Calculated properties

We ran HISS on a silicon vacancy close to the Si(001)/Si3N4 interface (1.2 Å into the Si from interface 1) (remark: one site in one model; one charge is only metastable; the defect moves or rebonds away from this site; includes a wider rearrangement of the stack; its rebonding leaves an atom further out short of a bond; the same calculation in HSE06 missed its lab check) and found that its transition level above valence band of Si (+2/0) is -0.62 eV and its transition level above valence band of Si (+1/0) is -1.12 eV.